r²SCAN gives 193Ir Mössbauer spectroscopy of IrRhPdO6 [P-31c] an isomer shift against Ir metal (Ir) of -0.10 mm/s.